Simulation summary

[DFT (LDA)] P2S in P21/m (remark: doubtful: it includes the strain energy of another functional's geometry): ΔHf = -0.12 eV per atom; vs lab value: P4S2 (phase not stated): formation enthalpy = -104 kJ/mol, or -0.1796 eV/atom (298 K)